DSH run on juangodoyite Na₂CuC₂O₆ (P2₁/c, no. 14), Li substitutional on Na, 1 in 8 finished: computed gap between the highest occupied and lowest unoccupied levels = 8.104 eV, net magnetic moment of the simulation cell (spin only) = 4 μ_B, largest atomic spin magnetic moment = 0.877 μ_B
DD-r2SCANH run on 2H-CuAlO2 (P63/mmc), Br substituting for O, 1 in 16 finished: computed gap between the highest occupied and lowest unoccupied levels = 0.000 eV